Calculated properties

Compound	Space group	Case	Method	Result
CaV2O6	C2/m	substitutional Nd on the Ca site (Nd_Ca), in the growth that favours it most	r2SCAN with HSE06 band edges	E_form (E_F at midgap) -0.10 eV
BaLa2FeS5(1 0 2) slab	I4/mcm	terminated by La over S, from the bulk band edges	r²SCAN	electron affinity (EA) 3.61 eV